r2SCAN ΔSCF on HSE06 geometries predicts that an O atom (bonded to 2 Al at 1.73 to 1.83 Å and 1 Hf at 2.15 Å; 0.6 Å into the amorphous Al2O3 from the interface) in a stack of layer of (100)-oriented o-HfO2 with an amorphous Al2O3 underlayer (remark: atoms' shifts narrowly missed their lab check; one small model of the interface; the band offset between the layers probably has the wrong sign) has a core-level O 1s binding-energy shift (relative to the mean line inside the orthorhombic HfO2) of 0.11 eV.
hybrid DFT (HSE06) gives Ir_Zr in t-zirconia (Δμi = 0 for all elements, relative to the elemental phases) (remark: a hybrid suits this metal reservoir poorly; not checked against measurements) a formation energy with Fermi level in mid gap of 10.12 eV, a most stable charge with Fermi level in mid gap of 0.00 e, a formation energy with Fermi level at valence band top (charge +6) of 0.90 eV, a formation energy with Fermi level at valence band top (charge +2) of 6.20 eV, a formation energy with Fermi level at valence band top (charge +1) of 7.91 eV and a formation energy with Fermi level at valence band top (charge 0) of 10.12 eV.
DFT (r2SCAN) predicts that oxygen vacancy near the a-HfO2/a-In3GaZn2O8 interface (0.5 Å into the amorphous In3GaZn2O8 from interface 2, total charge 0, reaction: the O vacancy + H2 → 2 H on its cations) (remark: one path at one site in one model; may include a change elsewhere in the stack; a lower spin state wasn't relaxed; only H's modes are counted, with one too many at the saddle; not checked against measurements) has a zero-point correction to the forward barrier (with hydrogen) of -0.094 eV, a zero-point correction to the forward barrier (with deuterium) of -0.067 eV, a zero-point correction to the reverse barrier (with hydrogen) of -0.056 eV, a zero-point correction to the reverse barrier (with deuterium) of -0.040 eV, a zero-point correction to the reaction energy (with hydrogen) of -0.038 eV and a zero-point correction to the reaction energy (with deuterium) of -0.027 eV.
scalar-relativistic r2SCAN gives an isolated neutral Co–Ir atom pair (lowest state found, a positive value means Ir is the positive end of the dipole) a dipole moment (1.4 Å apart) of 0.19 D, a dipole moment (1.5 Å apart) of -0.04 D, a dipole moment (1.6 Å apart) of -0.51 D, a dipole moment (1.8 Å apart) of -1.37 D and a dipole moment (2 Å apart) of -0.10 D.
binary-encounter-Bethe (BEB) theory on Hartree-Fock orbitals with an ωB97M-V threshold gives gaseous WClBr (name: bromochlorotungsten) (remark: not checked against measurements; Hartree-Fock's electronic state may differ from DFT's; a ground state's spin is unsure) a total electron-impact ionization cross section at 10 eV of 0.169 Å², a total electron-impact ionization cross section at 12 eV of 0.618 Å², a total electron-impact ionization cross section at 15 eV of 2.46 Å², a total electron-impact ionization cross section at 20 eV of 5.63 Å², a total electron-impact ionization cross section at 30 eV of 9.28 Å² and a total electron-impact ionization cross section at 50 eV of 11.8 Å².
optB88-vdW//rev-vdW-DF2 gives the cyclo[CH2CH2CH2CH2CH2CH2] surface species on iridium (211) (remark: the same calculation in rev-vdW-DF2 missed its lab check) an adsorption energy (negative if bound) of -0.91 eV and a formation energy (against CH4(g) and H2(g)) of 2.91 eV.
r2SCAN ΔSCF on r2SCAN+rVV10 geometries predicts that a surface Zn atom (bonded to 3 O; 3.0 Å below the surface's top heavy atom) of bare a-InGaZnO4 surface (remark: its lab check passed, but had no case like this; one small patch, and a learned potential made the glass; its calibration, in a metal, may not carry over) has a core-level Zn 2p3/2 binding energy (from the vacuum level, calibrated to one measured line) of 1027.48 eV.
PBEsol (partly with r2SCAN force constants) + T-matrix and Boltzmann transport gives Ni_i in zinc-blende boron arsenide (defect conc. 1E20/cm³, charge 0) (remark: the same calculation in r2SCAN missed its lab check) a lattice thermal conductivity at 300 K (with only the defect's force-constant change, as if it had no mass) of 175 W/(m K).
DD-PBE0 on HSE06 geometries gives Au on Si's site next to B on Si's site in diamond cubic Si [Fd-3m] (charge +1, spin 1/2, about C3v symmetry, nucleus: Si with 4 Si at 2.35 to 2.38 Å, 6.2 Å from the atom with the most spin, mean of 3 alike) (remark: sensitive to the k-mesh; the isotropic part lacks core polarization) an isotropic ²⁹Si hyperfine coupling a of -9.30 MHz and an axial ²⁹Si hyperfine coupling b (A∥ = a + 2b) of -3.64 MHz.
r2SCAN+rVV10 predicts that a single Ag adatom on Co(0001) (remark: this method missed its lab check on metal adatoms) has an adsorption energy from the free atom (negative if bound) of -2.831 eV.
r2SCAN+rVV10 predicts that tricarbonyl(trimethylenemethane)ruthenium adsorbed on a full inhibitor layer of acetylacetone (enol) (bound by Hacac + OH* → C5H7O2* + H2O; 3.3 per nm²) on a-HfO2 slab with 6.7 surface OH per nm² (1.19 nm² supercell) (remark: one patch of a glass that a learned potential made) has a shortest distance from the molecule's O to the surface's H of 2.13 Å, a height of the precursor's Ru above the undisturbed layer's top heavy atom of 1.8 Å and a net Bader charge of the adsorbed molecule of -0.02 e.
r2SCAN+rVV10 predicts that the reaction Cl* + B2H6 → H* + B2H5Cl on (2×1)-reconstructed Si0.5Ge0.5(100) with each dimer atom capped by one Cl (1.22 nm² supercell) (remark: one random arrangement of the alloy) has a length of the new H-Si bond in the product of 1.49 Å.
binary-encounter-Bethe (BEB) theory on Hartree-Fock orbitals with an ωB97M-V threshold predicts that gaseous TaCl3I (name: trichloroiodotantalum) (remark: not checked against measurements; Hartree-Fock's electronic state may differ from DFT's) has a peak total electron-impact ionization cross section of 17.7 Å² and an electron energy at the peak of the ionization cross section of 67 eV.
r2SCAN-D4//ωB97X-D3(BJ) gives the gas-phase dissociation AlCl(NMe3) → AlCl + NMe3 (remark: not checked against measurements) a bond dissociation energy at 0 K of 0.66 eV.
ωB97M-V//ωB97X-D3(BJ) predicts that gaseous SnO (name: tin monoxide) has a Sn 5p share of the extra electron's orbital in the relaxed anion of 80 %, a O 2p share of the extra electron's orbital in the relaxed anion of 14 %, a share of the extra electron's orbital in the relaxed anion that lies outside the free atoms' occupied shells of 5 % and a root-mean-square radius of the extra electron's orbital in the relaxed anion of 2.4 Å.
RPBE//rev-vdW-DF2 predicts that Cp adsorbed on Co/Si-terminated CoSi(100) (remark: the same calculation in rev-vdW-DF2 missed its lab check) has a formation energy (against CH4(g) and H2(g)) of 6.36 eV.